According to RPBE//rev-vdW-DF2, cyclo[C(C(C)(CH$_{3}$))CHCHC(C)CHCH](ads) on Ru(10$\bar{1}$1) (remark: the same calculation in rev-vdW-DF2 missed its lab check) has a ΔE$_{f}$ [CH$_{4}$(g)/H$_{2}$(g) reference] of 11.49 eV.
According to r2SCAN+rVV10//rev-vdW-DF2, SiH2Cl adsorbed on Si-terminated ZrSi2(021) (axes c < a < b) (remark: the same calculation in rev-vdW-DF2 missed its lab check) has a formation energy relative to SiH$_{4}$(g), HCl(g) and H$_{2}$(g) of -2.04 eV.
At the optB88-vdW//rev-vdW-DF2 level, CH2OH adsorbed on Rh(111) precovered with 7.0 Cl per nm² (1.01 nm² cell) (remark: the same calculation in rev-vdW-DF2 missed its lab check on clean surfaces) shows a formation energy relative to CH$_{4}$(g), H$_{2}$O(g) and H$_{2}$(g) of 1.33 eV and a coverage-induced change in adsorption energy from the clean surface (positive if weaker) of 0.46 eV.
At the r2SCAN+rVV10//rev-vdW-DF2 level, cyclo-[CCCHCHCH] on Si-terminated NbSi$_{2}$(10$\bar{1}$2) (remark: the same calculation in rev-vdW-DF2 missed its lab check; the surface itself rearranges) shows a ΔE$_{f}$ [CH$_{4}$(g)/H$_{2}$(g) reference] of 5.66 eV.
According to HSE06, fluorine substituting for oxygen in amorphous InGaZnO$_{4}$ generated with a cooling rate of 3 K/ps (½F$_{2}$ and ½O$_{2}$ reservoirs, electron chemical potential at the CBM, O site with Ga/Zn/In bonds of 1.82/1.91/2.07 Å in the defect-free cell) (remark: a learned potential made the glass; not checked against measurements; one site in one model; the ion has left its site, so it's more like an interstitial near a neutral vacancy; includes a lasting rearrangement of the glass) has a formation energy of the defect in the -1 charge state of 0.76 eV.
At the RPBE//rev-vdW-DF2 level, Ir(Me-amd) adsorbed on Si-terminated IrSi(011) (axes b < a < c) (Me-amd: N,N'-dimethylacetamidinate) (remark: the same calculation in rev-vdW-DF2 missed its lab check) shows a formation energy relative to Ir(s), CH$_{4}$(g), NH$_{3}$(g) and H$_{2}$(g) of 5.12 eV.
At the HSE06 (relaxed in HSE06) level, F_i in a-In-Ga-Zn-O (In:Ga:Zn = 1:1:4) (fluoride site at q = -1, bond lengths F–Ga 2.00 Å, F–Zn 2.14 and 2.50 Å, Fermi level at the CBM, relative to ½F$_{2}$) (remark: a learned potential made the glass; not checked against measurements; one site in one model) shows a formation energy of the defect in the -1 charge state of -3.11 eV.
At the optB88-vdW//rev-vdW-DF2 level, CH3C(CH2)N adsorbed on Mo(111) (remark: the same calculation in rev-vdW-DF2 missed its lab check) shows a formation energy relative to CH$_{4}$(g), NH$_{3}$(g) and H$_{2}$(g) of 1.27 eV.
According to rev-vdW-DF2, Ti(CH3NCH2)(N(CH3)2)2Cp adsorbed on Si-terminated C49-TiSi2(021) (axes a < c < b) (remark: this method missed its lab check) has a formation energy relative to Ti(s), CH$_{4}$(g), NH$_{3}$(g) and H$_{2}$(g) of 8.24 eV.
At the HSE06 level, interstitial Cl in amorphous Ga-Zn oxide (Ga:Zn = 1:5) (at a site where it rests at charge -1 as a chloride ion, with Cl bonded to Zn at 2.36 Å, Zn at 2.60 Å, Zn at 2.82 Å, Fermi level at the conduction band minimum, against ½Cl2) (remark: a learned potential made the glass; not checked against measurements; one site in one model) shows a formation energy of the defect in the -1 charge state of -0.86 eV.
At the optB88-vdW//rev-vdW-DF2 level, Hf(NH$_{3}$)F(ads) on HfN(100) with Hf/N termination (remark: the same calculation in rev-vdW-DF2 missed its lab check; the program warned about an electronic state) shows a formation energy relative to Hf(s), HF(g), NH$_{3}$(g) and H$_{2}$(g) of -2.11 eV.
At the HSE06 level, V_N near the Al$_{2}$O$_{3}$/GaN(0001) interface (1.5 Å into the GaN from interface 1, the Ga face, (0001), of GaN against Al2O3, at a site bonded to 4 Ga, Fermi level at the VBM of GaN, against N2 molecules) (remark: one site in one model; the defect moves or rebonds away from this site; includes a wider rearrangement of the stack; not converged with the cell's size; not checked against measurements) shows a formation energy, charge state +3 of -2.87 eV.
According to optB88-vdW//rev-vdW-DF2, c-C(CH$_{2}$CH$_{3}$)(O)CHCHCHCH/Ni(111) (remark: the same calculation in rev-vdW-DF2 missed its lab check) has a formation energy relative to CH$_{4}$(g), H$_{2}$O(g) and H$_{2}$(g) of 6.14 eV.
According to rev-vdW-DF2, adsorbed Ta(CH$_{3}$O)$_{5}$(NH$_{3}$) on ε-TaN(10$\bar{1}$1) (N termination) (remark: this method missed its lab check) has an energy of formation from Ta(s), CH$_{4}$(g), H$_{2}$O(g), NH$_{3}$(g) and H$_{2}$(g) of -2.98 eV.
According to rev-vdW-DF2, Ir(MeCp) adsorbed on Ir(111) (remark: this method missed its lab check) has a formation energy (reference species: Ir(s), CH$_{4}$(g), H$_{2}$(g)) of 5.25 eV.
At the rev-vdW-DF2 level, TaCp(CO) adsorbed on Al-terminated Al3Ta(110) (remark: this method missed its lab check) shows a formation energy relative to Ta(s), CH$_{4}$(g), H$_{2}$O(g) and H$_{2}$(g) of 5.65 eV.